Simulation summary

Al5 Co1 Hf1 (P4/mmm) by rSCAN → average DOS within approximately ±0.4 eV of the Fermi level 0.313 states/eV per atom
La1 Rh2 Si2 (Fmmm) by LDA (VWN) → average DOS within approximately ±0.4 eV of the Fermi level 0.535 states/eV per atom
Pd1 Pt2 Zn4 (I4/mmm), Cd dopant on a Zn site (Cd$_{Zn}$), 1 in 16 by hybrid DFT (HSE06) → average DOS within approximately ±0.4 eV of the Fermi level 0.215 states/eV per atom
Sc8GeAs5 (I-4) by rMS-RPBEl → average DOS within approximately ±0.4 eV of the Fermi level 0.846 states/eV per atom
ordered Mg$_{2}$Sc$_{3}$Hf$_{0.5}$Zr$_{0.5}$ (I4/mmm) by DFT (LDA) → average DOS within approximately ±0.4 eV of the Fermi level 1.111 states/eV per atom
Co2 Fe5 Ni1 Pd2 (P4/mmm), Mn dopant on a Fe site (Mn$_{Fe}$) (next to 4 Co, 4 Fe and 4 Pd), 20% Mn by hybrid DFT (HSE06) (remark: doubtful: it relaxed to a cell whose proportions differ from the given one's by over 8%) → average DOS within approximately ±0.4 eV of the Fermi level 0.263 states/eV per atom, degree of spin polarisation around E$_{F}$ -10.06 %, net spin magnetic moment per cell 22.89 Bohr magnetons, maximum local spin moment 4.170 Bohr magnetons
Al3 W1 (Pmm2) by SCAN+rVV10 → average DOS within approximately ±0.4 eV of the Fermi level 0.312 states/eV per atom
Ba1 Si2 (C2/m), Ge dopant on a Si site (Ge$_{Si}$) (site 2 of 2), 1 in 16 by optPBE-vdW (remark: doubtful: the average over energy may be far from the value at the Fermi level itself, and can even change the other way) → average DOS within approximately ±0.4 eV of the Fermi level 0.403 states/eV per atom
ordered Zr$_{0.5}$Ti$_{1.5}$VC$_{3}$ (C2/m), Pb dopant on a vanadium site (Pb$_{V}$), 1 in 6 by HISS (remark: doubtful: the cell isn't fully relaxed) → average DOS within approximately ±0.4 eV of the Fermi level 0.191 states/eV per atom
In4 La2 Li1 Pt1 (Pm) by hybrid DFT (HSE06) → average DOS within approximately ±0.4 eV of the Fermi level 0.471 states/eV per atom
In5 La1 Rh6 (Cmmm), neutral Rh vacancy (V$_{Rh}$) (14-fold site), 36-atom cell by DFT-PBEsol → average DOS within approximately ±0.4 eV of the Fermi level 0.415 states/eV per atom
Cu1 Pt8 Y3 (Cm), neutral Pt vacancy (V$_{Pt}$) (site 3 of 4), 36-atom cell by MS-PBEl → average DOS within approximately ±0.4 eV of the Fermi level 0.543 states/eV per atom
In1 Mg1 Sc2 (Fm$\bar{3}$m) by DFT (r2SCAN) → average DOS within approximately ±0.4 eV of the Fermi level 0.736 states/eV per atom
ordered Sn$_{0.1875}$Si$_{0.3125}$Ge$_{0.5}$ (Pm) by DFT-PBEsol → average DOS within approximately ±0.4 eV of the Fermi level 0.084 states/eV per atom
N8 Y5 Zr3 (R$\bar{3}$m), neutral Y vacancy (V$_{Y}$) (site 1 of 3), 32-atom cell by DFT (LDA) → average DOS within approximately ±0.4 eV of the Fermi level 0.135 states/eV per atom
Mg2MoPd9 (P4/mmm) by hybrid DFT (HSE06) → average DOS within approximately ±0.4 eV of the Fermi level 0.481 states/eV per atom
Co7 Cu4 Ru3 (P3m1), Pd dopant on a Cu site (Pd$_{Cu}$) (next to 3 Co, 6 Cu and 3 Ru), 25% Pd by DFT (r2SCAN) → average DOS within approximately ±0.4 eV of the Fermi level 0.810 states/eV per atom, degree of spin polarisation around E$_{F}$ -31.74 %, net spin magnetic moment per cell 13.45 Bohr magnetons, maximum local spin moment 2.006 Bohr magnetons
Ag1 Ga8 Mg2 (Cmmm) by DFT-PBEsol → average DOS within approximately ±0.4 eV of the Fermi level 0.356 states/eV per atom
CsCl-type RuSi, Sb dopant on a Si site (Sb$_{Si}$), 1 in 16 by SOGGA (remark: doubtful: the average over energy may be far from the value at the Fermi level itself, and can even change the other way) → average DOS within approximately ±0.4 eV of the Fermi level 0.245 states/eV per atom
Zr2TiMo3N6 (P312), neutral Zr-on-Mo antisite (site 3 of 3), 36-atom cell by hybrid DFT (HSE06) → average DOS within approximately ±0.4 eV of the Fermi level 0.257 states/eV per atom
CaHf4S8 (R-3m) by MS-B86bl → average DOS within approximately ±0.4 eV of the Fermi level 0.318 states/eV per atom
Ir4 La3 P4 (Immm), Au dopant on an Ir site (Au$_{Ir}$) (4-fold site), 1 in 12 by hybrid DFT (HSE06) → average DOS within approximately ±0.4 eV of the Fermi level 0.279 states/eV per atom
Pd2 Ta1 V1 (P4mm) by DFT (r2SCAN) (remark: doubtful: the cells may be in different spin or electronic states, so their differences needn't come from the stated change) → average DOS within approximately ±0.4 eV of the Fermi level 0.675 states/eV per atom, excess enthalpy over a mechanical mixture of P4/nmm TaPd and P4/nmm VPd 4.409 meV atom⁻¹
Ti6PtAu (Pm-3), Pd substituting for Au, 1 in 4 by DFT (r2SCAN) → average DOS within approximately ±0.4 eV of the Fermi level 1.125 states/eV per atom